{"compound": "Zr5GaSn2", "space_group": "I4/mcm", "method": "BEEF-vdW", "mean density of states in a window of roughly ±0.4 eV centred on E_F [states/eV per atom]": 0.974}
{"compound": "CaRhCoP2", "space_group": "I-4m2", "system": "neutral P-on-Rh antisite, 25-atom cell, from the pure elements", "method": "r2SCAN meta-GGA", "defect formation energy [eV]": 3.40}
{"compound": "ordered ZnSe0.4Te0.6", "space_group": "Imm2", "method": "rMS-RPBEl", "theoretical lowest direct band-gap energy E_dir [eV]": 1.082}
{"compound": "Au3Sb2(11-20) surface", "space_group": "R-3m", "system": "4.0 Å thick film", "method": "HSE06 hybrid DFT", "theoretical VBM–CBM gap [eV]": 0.00}
{"compound": "ordered Rb0.2K0.8F", "system": "(110)-cut slab, ~11 Å thick ({321} of the parent cubic lattice), outermost K replaced by Cs", "method": "HISS", "theoretical VBM–CBM gap [eV]": 6.74}
{"compound": "Rh6Nb7", "space_group": "R-3m", "method": "HSE06 hybrid DFT", "mean density of states in a window of roughly ±0.4 eV centred on E_F [states/eV per atom]": 0.712}
{"compound": "IrSiTe", "space_group": "P21/c", "method": "HSE06 hybrid DFT", "min. internuclear distance [angstrom]": 2.361}
{"compound": "monoclinic cobalt metagermanate", "system": "Al replacing Ge (Al_Ge), 1-in-8 replacement", "method": "DFT (PBEsol)", "remark": "doubtful: the cell isn't fully relaxed", "total spin magnetic moment of the cell [Bohr magnetons]": 25, "largest single-site spin moment (m_max) [Bohr magnetons]": 2.621}
{"compound": "SnAg2", "system": "(100)-cut slab, roughly 7 Å in thickness, outermost Sn sites occupied by In", "method": "DFT-LDA", "remark": "doubtful", "mean density of states in a window of roughly ±0.2 eV centred on E_F [states/eV per atom]": 0.425}
{"compound": "Al5GaP5As", "space_group": "Pm", "system": "Sb replacing P (Sb_P) (site 3 of 5), 1-in-10 replacement", "method": "AM05", "theoretical largest E_g near the Fermi energy [eV]": 1.002, "theoretical HOMO-LUMO gap [eV]": 1.002}
{"compound": "IrCu", "space_group": "P4/nmm", "system": "(001) surface, 14.0 Å film", "method": "r2SCAN meta-GGA", "mean density of states in a window of roughly ±0.2 eV centred on E_F [states/eV per atom]": 1.065}
{"compound": "AgCuCdSiTe4", "space_group": "I-4", "method": "r²SCAN+rVV10", "enthalpy of formation [eV/atom]": -0.19}